H4Pb2CuO4BrCl in P4mm | PBEsol | largest atomic spin magnetic moment 0.609 μ_B | alloy formation enthalpy from the P4mm parent compounds H4Pb2CuO4Cl2 and H4Pb2CuO4Br2 5.005 meV per atom
Al4P3N in P-43m, #215, Ge_P center, site fraction 1/12 | PBE | largest atomic spin magnetic moment 0.171 μ_B